compound	symmetry	case	functional	remark	result
rock-salt VC	Fm-3m	-	PBEsol	-	bulk modulus B 329 GPa
Al₂GaBN₄	I-42m, no. 121	ε_biax = -3% in the (001) plane, all other strains zero	r²SCANh	-	calculated E_gap 4.51 eV
Al₅CuTa₂	P4/mmm, no. 123	-	LDA	-	average volume per atom 15.0 Å³ per atom
GaInZnTe₄	I-4, no. 82	-	rev-vdW-DF2	-	ω_max(Γ) of the simulation cell 177.5 1/cm
V₂TiC	Cmcm, no. 63	-	HSE06	-	formation energy per atom -0.52 eV per atom
AlAgSiO₄	I-4, no. 82	-	r2SCAN	doubtful	directionally averaged hole effective mass (harmonic mean) 4.763 m_e
copper metavanadate	P-1, no. 2	+0.5% [001] uniaxial strain	SCAN+rVV10	-	net magnetization 0.11 μ_B/atom
Ga₂CdGeAs₄	I-42m, no. 121	-	r2SCAN	-	directionally averaged hole effective mass (harmonic mean) 0.087 m_e
AuGePSe	R3m, no. 160	-	PBEsol	-	calculated E_gap 0.00 eV
Si₂CGe	P3m1, no. 156	-	HSE06	-	density of states within about 0.4 eV of the Fermi energy 0.119 states/eV per atom
Li₂RbKI₄	Amm2, no. 38	-	rSCAN	-	calculated E_gap 4.40 eV
copper(I) tetracyanoborate	P-43m, no. 215	(001) plane strained biaxially by -1.6%	r²SCAN+D4	-	energy relative to the unstrained structure 0.546 meV/atom; average in-plane stress (tensile positive) -0.348 GPa